- baddeleyite-type HfO₂, complex of S on the O site and Mg on the Hf site, in its lowest form at each charge: HSE (remark: a charge isn't stable at this strain; not checked against measurements) change in defect formation energy at -1% strain under uniaxial stress along [100], charge state 0 146 meV